First-principles data

monoclinic BiNaS2 [Cm]; PET-OMAD-S (machine-learned potential); mean atomic volume 23.6 Å^3/atom
WIr5 [Amm2]; r2SCAN; formation enthalpy -0.16 eV/atom
rhombohedral GaMo2C [R-3m]; PBEsol; mean atomic volume 13.2 Å^3/atom
rhombohedral Al3Rh4Sc [R-3m], in the unit cell of ScRh4Ga3; PBEsol; elastic tensor component C33 328.1 GPa; elastic tensor component C44 91.39 GPa; Poisson's ratio (Voigt–Reuss–Hill average) 0.284; vL (polycrystal) 6.267 km s⁻¹; polycrystalline shear wave velocity 3.442 km s⁻¹; ΘD (elastic) 474.4 K
triclinic Cu3As2O8 [P-1]; HSE06 (remark: not the ground state); length of lattice vector a 5.075 Å; lattice parameter b 5.618 Å; cell parameter along the c axis 6.374 Å; volumetric mass density 4.877 g/cc; average distance from each atom to its closest neighbor 1.737 Å [expt.: Cu3As2O8 (lammerite, P21/c): density 5.18 g/cm³]
tetragonal Au4ScAs2 [P42/mnm]; PBEsol; density of states within about 0.4 eV of the Fermi energy 0.387 states/eV per atom
trigonal Hg2Au2Ba3Sb4 [P-3m1]; r2SCAN; formation enthalpy -0.82 eV/atom
cubic NiV3 [Pm-3n]; SG4; density of states within about 0.2 eV of the Fermi energy 1.479 states/eV per atom